Computed values

[r2SCAN+D3(BJ)] Y2OS2 (space group P4/nmm, #129): energy of formation = -2.95 eV per atom